Computed values

PBE gives Tb3O4I (space group Cmcm) an average volume per atom of 18.5 Å3/atom.

r2SCAN predicts that GdCuSb2 (space group P4/nmm) has an average volume per atom of 23.1 Å3/atom.